Calculations on triclinic tungsten trioxide (space group P1, #1) (-2.25% equibiaxial strain in (001), other strain components zero) with PBE (remark: doubtful) yield an electron effective mass of 4.41 m₀. Experiment gives unstrained WO3 (P21/c) an electron mass of 0.9 m_e (298 K, approximate value).
Calculations on tetragonal GaY2N3 (space group I4/mmm, #139) with r2SCAN yield an electron effective mass of 0.30 m₀.